{"formula": "vacancy-compensated Co-doped Pca2₁ ZrO₂, Co on 9.38% of cation sites and vacancies on 4.69% of O sites", "case": "fully relaxed, single Zr₂₉Co₃O₆₁ SQS", "xc": "HSE06", "remark": "not checked against measurements", "theoretical electronic band gap (counting any defect levels) [eV]": 4.27}
{"formula": "Sr₃Ti₂O₇ member of the Ruddlesden-Popper homologous series", "case": "(001) film clamped to the lattice of SrMoO3, space group Fmm2", "xc": "r2SCAN+rVV10", "remark": "not checked against measurements; functionals give different space groups", "theoretical electronic band gap [eV]": 2.39}